Within MACE-MPA-0 (machine-learned potential), Nb1 O8 Sc1 Si2 [#119] is found to have an elastic stiffness constant C44 of 78.53 GPa, a ν_VRH of 0.310, a longitudinal sound velocity v_l (polycrystalline) of 8.743 km s⁻¹, a speed of sound (shear waves, polycrystal) of 4.587 km s⁻¹ and a Debye temperature from elastic wave velocities of 690.2 K.
Within PET-OMat-S (machine-learned potential), As1 Li2 O6 Ta1 [#83] is found to have an elastic stiffness constant C44 of 88.52 GPa.
Mg3ZnSe4 [P4/mmm] was studied in MACE-MPA-0 (machine-learned potential), where its elastic stiffness constant C44 equals 41.04 GPa, its ν_VRH equals 0.236, its longitudinal sound velocity v_l (polycrystalline) equals 5.045 km s⁻¹, its speed of sound (shear waves, polycrystal) equals 2.965 km s⁻¹ and its Debye temperature from elastic wave velocities equals 357.8 K.
Within SevenNet-0 (machine-learned potential), B1 In1 N4 Sc2 [#123] is found to have an elastic stiffness constant C44 of 70.70 GPa.
Within MEAM (force field), wurtzite SiC (initial structure: wurtzite) is found to have an elastic stiffness constant C44 of 104.0 GPa, an energy relative to the P63mc phase of 2.56 meV atom⁻¹, a ν_VRH of 0.238, a Vickers hardness (empirical model) of 21.96 GPa, a longitudinal sound velocity v_l (polycrystalline) of 11.47 km s⁻¹ and a speed of sound (shear waves, polycrystal) of 6.724 km s⁻¹. As measured, SiC (phase not stated) has a Knoop hardness of 2500 kgf/mm² (CVD), a longitudinal speed of sound of 11.82 km/s (ceramic, 293 K, sintered) and a transverse speed of sound of 7.74 km/s (ceramic, SiC-B grade, density 3.23 g/cm3). As measured, SiC (α, P63mc) has a Poisson's ratio of 0.14 (ceramic, sintered).
Within SevenNet-l3i5+D3(BJ) (machine-learned potential), Hg1 S2 Zn1 [#156] is found to have an elastic stiffness constant C44 of 16.33 GPa, a ν_VRH of 0.369, a longitudinal sound velocity v_l (polycrystalline) of 3.805 km s⁻¹, a speed of sound (shear waves, polycrystal) of 1.734 km s⁻¹ and a Debye temperature from elastic wave velocities of 205.7 K.
Al3 As2 Sb1 [#119] was studied in MACE-MPA-0 (machine-learned potential), where its elastic stiffness constant C44 equals 41.82 GPa, its ν_VRH equals 0.309, its Vickers hardness (empirical model) equals 4.457 GPa, its longitudinal sound velocity v_l (polycrystalline) equals 5.255 km s⁻¹, its speed of sound (shear waves, polycrystal) equals 2.764 km s⁻¹ and its Debye temperature from elastic wave velocities equals 313.6 K.
Co3 Ir2 Ru1 [#156] was studied in MACE-MPA-0 (machine-learned potential), where its elastic stiffness constant C44 equals 99.59 GPa, its ν_VRH equals 0.294, its longitudinal sound velocity v_l (polycrystalline) equals 5.657 km s⁻¹, its speed of sound (shear waves, polycrystal) equals 3.055 km s⁻¹ and its Debye temperature from elastic wave velocities equals 432.8 K.
Within EAM (force field), Ag2 Au5 [#166] is found to have an elastic stiffness constant C44 of 25.85 GPa, a ν_VRH of 0.402, a longitudinal sound velocity v_l (polycrystalline) of 3.337 km s⁻¹, a speed of sound (shear waves, polycrystal) of 1.352 km s⁻¹ and a Debye temperature from elastic wave velocities of 177.7 K.
Within PET-OMat-S (machine-learned potential), Al1 Ga1 In1 N3 [#99] is found to have an elastic stiffness constant C44 of 100.3 GPa.
Ge1 Mg2 O4 [#164] was studied in MACE-MPA-0 (machine-learned potential), where its elastic stiffness constant C44 equals 57.27 GPa.
Within PET-OMAD-S (machine-learned potential), Br1 I2 K3 [#123] is found to have an elastic stiffness constant C44 of 2.85 GPa.